First-principles data

Compound, Symmetry, Case, Functional, Remark, Result, experiment
AuBiO4, "I-4, tetragonal", -, HLE16, doubtful, mean clamped-ion dielectric constant 7.164; directionally averaged long-wavelength refractive index 2.677, -
BeHgS2, Cm, "+1.5% biaxial strain in the (001) plane, other dimensions held", r²SCAN+D3(BJ)-ATM, -, mean clamped-ion dielectric constant 6.699; directionally averaged long-wavelength refractive index 2.588, -
Mg2CuInS4, "I-42m, tetragonal", -, PBEsol, doubtful, mean clamped-ion dielectric constant 6.348; mean κ_lat (T = 300 K) 8.860 W/m·K; in-plane (⊥ c) lattice thermal conductivity at room temperature 9.668 W/m·K; lattice thermal conductivity κL along c at room temperature 7.245 W/m·K; Tr(κL)/3 at room temperature with zero isotopic mass variance 8.927 W/m·K; directionally averaged long-wavelength refractive index 2.520, -
ordered ZnS0.5Se0.25Te0.25, "I-42m, tetragonal", -, PBEsol, doubtful, mean clamped-ion dielectric constant 7.261; mean κ_lat (T = 300 K) 12.84 W/m·K; in-plane (⊥ c) lattice thermal conductivity at room temperature 13.51 W/m·K; lattice thermal conductivity κL along c at room temperature 11.50 W/m·K; Tr(κL)/3 at room temperature with zero isotopic mass variance 13.36 W/m·K; directionally averaged long-wavelength refractive index 2.695, -
NaAgLi2ZrO4, "Cm, monoclinic", -, r²SCAN+D3(BJ)-ATM, -, mean clamped-ion dielectric constant 3.825; directionally averaged long-wavelength refractive index 1.956, -
ordered BaGaAlSe1.5S2.5, "P1, triclinic", -, PBEsol, -, mean clamped-ion dielectric constant 5.315; directionally averaged long-wavelength refractive index 2.305, -
ScRhZn4, "F-43m, cubic", -, PBEsol, doubtful, mean clamped-ion dielectric constant 28.95; directionally averaged long-wavelength refractive index 5.381, -
Lu2Si2Se7, "C2/m, monoclinic", -, r²SCAN+D3(BJ), -, mean clamped-ion dielectric constant 7.014; directionally averaged long-wavelength refractive index 2.648, -
Al5C3N, P63mc, "+3% biaxial strain in the (10-10) plane, other dimensions held", r²SCAN+D3(BJ)-ATM, -, mean clamped-ion dielectric constant 6.697; directionally averaged long-wavelength refractive index 2.588, -
magnesium zirconate, "R-3c, rhombohedral", -, LDA, -, mean clamped-ion dielectric constant 4.457; directionally averaged long-wavelength refractive index 2.111; refractive index difference ne − no 0.038, -
Ba4PI5, "C2/m, monoclinic", -, PBEsol, -, mean clamped-ion dielectric constant 4.311; directionally averaged long-wavelength refractive index 2.076, -
lithium persulfide, "P-1, triclinic", -, PBEsol, -, mean clamped-ion dielectric constant 6.147; directionally averaged long-wavelength refractive index 2.479, -
ordered K0.5Na0.5InI2, "P2/m, monoclinic", -, PBEsol, -, mean clamped-ion dielectric constant 4.720; directionally averaged long-wavelength refractive index 2.172, -
HfSi5C6, "R3, rhombohedral", "(0001)-plane biaxial strain: +3%, cell clamped out of plane", r²SCAN+D3(BJ), -, mean clamped-ion dielectric constant 8.022; directionally averaged long-wavelength refractive index 2.832; refractive index difference ne − no 0.061, -
CsNa2SbSe4, "I-42m, tetragonal", -, SOGGA11, -, mean clamped-ion dielectric constant 3.836; directionally averaged long-wavelength refractive index 1.959, -
BaMgS2O8, "R-3, rhombohedral", "biaxial ε∥ = -1.2%, (10-10) plane", r²SCAN+D3(BJ)-ATM, -, mean clamped-ion dielectric constant 2.657; directionally averaged long-wavelength refractive index 1.630, -
RbKPdBr4, Pmmm, +2.25% shear strain between [001] and [100], PBEsol, doubtful, mean clamped-ion dielectric constant 3.124; directionally averaged long-wavelength refractive index 1.767, -
chalcopyrite zinc silicon nitride, -, "biaxial ε∥ = -1%, (110) plane", GAM, -, mean clamped-ion dielectric constant 4.826; directionally averaged long-wavelength refractive index 2.197, "ZnSiN2 (Pna21): refractive index = 2.205 (film, at 676.4 nm, along c, TE max guided mode, assumed to be n_z)"
LiNbO3-type ZnGeO3, R3c, -, r²SCAN+D3(BJ), -, mean clamped-ion dielectric constant 4.293; directionally averaged long-wavelength refractive index 2.072; refractive index difference ne − no -0.025, -
Ca2SnO4, Pbam, -, r²SCAN+D3(BJ)-ATM, -, mean clamped-ion dielectric constant 3.660; directionally averaged long-wavelength refractive index 1.913, -
HfTi2SiC4, "P3m1, trigonal", -, EV93, doubtful, mean clamped-ion dielectric constant 14.91; directionally averaged long-wavelength refractive index 3.861, -
ordered Rb0.5K0.5TlS, "Pm, monoclinic", -, PBEsol, -, mean clamped-ion dielectric constant 5.752; directionally averaged long-wavelength refractive index 2.398, -
strontium molybdate, "C2/c, monoclinic", keeping the HgMoO4 lattice, PBEsol, -, mean clamped-ion dielectric constant 4.087; directionally averaged long-wavelength refractive index 2.022, unstrained SrMoO4 (I41/a): refractive index = 1.91 (at 589 nm)
MgCd4SSe4, Imm2, -, PBEsol, doubtful, mean clamped-ion dielectric constant 6.904; mean κ_lat (T = 300 K) 4.867 W/m·K; Tr(κL)/3 at room temperature with zero isotopic mass variance 4.951 W/m·K; directionally averaged long-wavelength refractive index 2.627, -
CdHgC4N4S4, I-4, -, PBEsol, -, mean clamped-ion dielectric constant 3.431; directionally averaged long-wavelength refractive index 1.852; refractive index difference ne − no -0.175, "refractive index = 1.7439 (single crystal, at 706.5 nm, along c, 293 K)"
Ca2ThTe3S, Amm2, -, r²SCAN+D3(BJ)-ATM, -, mean clamped-ion dielectric constant 5.970; directionally averaged long-wavelength refractive index 2.443, -
cadmium indium telluride, "I-42m, tetragonal", -, r2SCAN, doubtful, mean clamped-ion dielectric constant 8.354; directionally averaged long-wavelength refractive index 2.890, -
ordered Mg0.75Cd0.25S0.75Se0.25, "Cm, monoclinic", -, r²SCAN+D3(BJ), -, mean clamped-ion dielectric constant 4.263; directionally averaged long-wavelength refractive index 2.065, -
Li2Ag2TiS4, "I-42m, tetragonal", -, PBEsol, -, mean clamped-ion dielectric constant 5.840; directionally averaged long-wavelength refractive index 2.417, -
ordered Hf0.5Zr0.5GeO4, "I-4m2, tetragonal", -, r²SCAN+D3(BJ), -, mean clamped-ion dielectric constant 4.075; directionally averaged long-wavelength refractive index 2.019; refractive index difference ne − no 0.096, -
Hg2ZnSSe2, "Imm2, orthorhombic", -, HLE16, doubtful, mean clamped-ion dielectric constant 7.147; directionally averaged long-wavelength refractive index 2.673, -
CaAu2SiSTe3, "Cm, monoclinic", -, r2SCAN, doubtful, mean clamped-ion dielectric constant 9.784; directionally averaged long-wavelength refractive index 3.128, -